{"formula": "BrCl4IK2S", "sg": "#79", "xc": "HSE06", "remark": "doubtful: it includes the strain energy of another functional's geometry", "excess enthalpy over a mechanical mixture of I4/m K2SCl4Br2 and I4/m K2SCl4I2 [meV per atom]": 4.456}